Simulation summary

Task: estimate the DD-r2SCAN result for the lithium-nitrogen pair (Li_i–N_O) in monoclinic hafnium oxide (in its lowest form at each charge) (remark: the pair may not be bound; the supercell may bias an open shell's anisotropy; not checked against measurements).
Answer: linear strain dependence of the formation energy under in-plane biaxial tension on (001), defect charge +3, Fermi level pinned at the valence band edge -81 meV/% and formation energy change per unit tensile strain under [100] uniaxial stress, q = +3, EF at the valence band maximum 29 meV/%